At the transition-state theory on r²SCAN+rVV10 level, the reaction Si3H8(g) → Si2H5* + SiH3* (dissociative adsorption) at neighbouring atoms of two dimers in one row (bare Si and bare Si) on otherwise H-covered Si(001) with a (2×1) reconstruction (2.36 nm² simulation cell) (remark: this method missed its lab check on barriers) shows a log10 of the reaction rate per free site in s⁻¹ from the gas at 1 Torr and 400 °C of 1.8, a log10 of the reaction rate per free site in s⁻¹ from the gas at 1 Torr and 600 °C of 1.6, a log10 of the reaction rate per free site in s⁻¹ from the gas at 1 Torr and 800 °C of 1.6, a log10 of the reaction rate per free site in s⁻¹ from the gas at 1 Torr and 1000 °C of 1.5, a log k (base 10, s⁻¹) referenced to the adsorbed state, T = 400 °C of 9.9 and a log k (base 10, s⁻¹) referenced to the adsorbed state, T = 600 °C of 10.4.
At the transition-state theory on ωB97M-V//r²SCAN+rVV10 with a CCSD(T) cluster correction level, the etch step (*O)2SiF2 + H2O(g) → (*O)SiF2(OH) + *OH (H2O breaking the Si-O back bond; once the site has reacted with 1 HF) on amorphous SiO₂ with an OH coverage of 4.1 nm⁻² (four-coordinate silicon site, initial bond distances 1.57 and 1.58 Å to fluorine, 1.59 and 1.61 Å to oxygen, 1.45 nm² cell) (remark: r2SCAN+rVV10 missed its lab check on barriers; one patch of a glass that a learned potential made; one site of one small amorphous model; the surface is metastable, as it has a lower form) shows a log10 of the reaction rate per free site (s⁻¹) from the gas at 1 Torr and 25 °C of -10.5, a log10 of the reaction rate per free site (s⁻¹) from the gas at 1 Torr and 250 °C of -5.2, a log10 of the reaction rate per free site (s⁻¹) from the gas at 1 Torr and 600 °C of -2.3, a common logarithm of the elementary-step rate constant in s⁻¹ at 25 °C, referenced to the adsorbed state of -10.1, a common logarithm of the elementary-step rate constant in s⁻¹ at 250 °C, referenced to the adsorbed state of -0.6 and a common logarithm of the elementary-step rate constant in s⁻¹ at 600 °C, referenced to the adsorbed state of 4.4.
At the transition-state theory on RPBE//r²SCAN+rVV10 level, the etch step (*GeH)(*Si)2SiF + HF(g) → (*Si)2SiF2 + *GeH2 (HF breaking the Si-Ge dimer bond) on Si₀.₅Ge₀.₅(100)-(2×1):H (one H per dimer atom) (initial d(Si–F) = 1.62 Å, d(Si–Si) = 2.35 and 2.36 Å, d(Si–Ge) = 2.46 Å at the reacting Si, 2.46 Å bond cleaved, 1.22 nm² supercell) (remark: r2SCAN+rVV10 missed its lab check on barriers; one random arrangement of the alloy) shows a log10 of the reaction rate per free site in s⁻¹ from the gas phase at 1 Torr and 25 °C of -18.4, a log10 of the reaction rate per free site in s⁻¹ from the gas phase at 1 Torr and 250 °C of -9.1 and a log10 of the reaction rate per free site in s⁻¹ from the gas phase at 1 Torr and 600 °C of -4.1.
According to transition-state theory on r²SCAN+rVV10, the reaction H(g) + CH3* → CH4(g) (abstraction by a radical) at a surface Si atom on otherwise H-saturated 4H-SiC(0001) (neighbouring Si capped by H, 0.98 nm² simulation cell) (remark: this method missed its lab check on barriers) has a log10 of the reaction rate per free site in s⁻¹ from the gas at 1 Torr and 1100 °C of 2.7, a log10 of the reaction rate per free site in s⁻¹ from the gas at 1 Torr and 1350 °C of 3.2 and a log10 of the reaction rate per free site in s⁻¹ from the gas at 1 Torr and 1600 °C of 3.6.